{"formula": "beta-NaS", "xc": "PBE+D3", "conduction-band effective mass [mₑ]": 0.49}
{"formula": "Ba2ZnN2 (barium zinc nitride)", "sg": "I4/mmm", "case": "-2% (100) biaxial strain", "xc": "DFT (PBEsol)", "remark": "doubtful: the gap is so narrow that the bands may be inverted", "conduction-band effective mass [mₑ]": 0.74}